DFT results

Task: estimate the DD-PBE0 result for one H2O molecule incorporated in a-InGaZnO4 (intact or as two OH groups) (at a site beside a void where it rests at charge 0 as two hydroxyls, with O bonded to In at 2.15 Å, In at 2.25 Å, Ga at 2.27 Å, and O bonded to Zn at 2.05 Å, Zn at 2.12 Å, In at 2.38 Å) (remark: a learned potential made the glass; not checked against measurements, and a related check on crystals missed; one site in one model).
Answer: energy as two hydroxyls less that as the whole molecule -0.20 eV